DFT results

1. Pt$_2$Al$_3$ [P$\bar{3}$m1], neutral vacancy on the Al sublattice (VAl) (6-fold site), 30-atom supercell: r2SCAN meta-GGA average outward displacement of the defect's nearest neighbors -0.036 angstrom, max. displacement of host atoms 0.043 angstrom
2. wurtzite MgS [P6$_3$mc], (10$\bar{1}$0) surface, 13.9 Å thick film: WC E$_{vac}$ − E$_{CBM}$ 3.34 eV
3. Ga8Se5Te3, sheet: DFT (PBEsol) electron effective mass 0.18 mₑ
4. LiCuClBr [P3m1], (11-20) surface, 9.7 Å film: DFT (PBE) (remark: doubtful: it includes the strain energy of another functional's geometry) surface energy per unit area 0.05 J m-2
5. GeSi7 [Amm2]: DFT (PBE) unit cell dimension a 3.899 angstrom, lattice parameter b 7.789 angstrom, c 11.01 angstrom
6. ordered Zr$_{0.25}$Ti$_{0.75}$ [P6$_3$/mmc]: DFT (PBEsol) average DOS within approximately ±0.2 eV of the Fermi level 1.148 states/eV per atom
7. ordered In$_{0.4}$Al$_{0.6}$As [Imm2]: DFT (PBE) (remark: doubtful: it includes the strain energy of another functional's geometry) formation energy from the elements -0.37 eV per atom
8. In2GeSiO7 [Cm], Sn substituting for Ge, 1 in 4: HSE06+D3(BJ)-ATM theoretical widest DOS gap near the Fermi level E$_F$ 4.106 eV, theoretical energy gap between occupied and unoccupied states 4.106 eV
9. Co$_4$AlSiO$_8$ [F$\bar{4}$3m]: MACE-MPA-0 (machine-learned potential) volume 10.1 Å3/atom
10. CaF2 [Fm-3m]: HSE06@PBE theoretical widest DOS gap near the Fermi level E$_F$ 9.831 eV, theoretical energy gap between occupied and unoccupied states 9.831 eV [lab value: band gap = 11.92 eV]
11. InGaMgO$_4$ [R3m], neutral native Ga interstitial (Ga$_{\mathrm{i}}$), 28 atoms per supercell, pure elements as reference: MACE-MPA-0 (machine-learned potential) E$_{form}$ 4.05 eV
12. rutile IrO$_2$, F incorporated on the O sublattice (FO), 1-in-16 replacement: r2SCAN meta-GGA (remark: doubtful: it includes the strain energy of another functional's geometry) ΔE$_{sub}$ 0.07 eV
13. InAl$_2$GaAs$_3$Sb [Cm]: DFT (PBEsol) volume 25.5 Å3/atom
14. beta-Co, (111) surface, 8.0 Å thick film: DFT (PBE) electron work function 3.82 eV [lab value: Co (fcc, Fm-3m): work function = 5 eV]
15. Zr$_2$TiSe$_6$ [C2/m]: r2SCAN+D3(BJ) average DOS within approximately ±0.4 eV of the Fermi level 0.134 states/eV per atom
16. Cd2STe [P3m1], Al substituting for Cd (next to 1 S and 3 Te), 25% Al: DFT (PBEsol) unit cell dimension a 4.409 angstrom, c 6.752 angstrom, average distance from the impurity site to the 4 nearest atoms 2.574 angstrom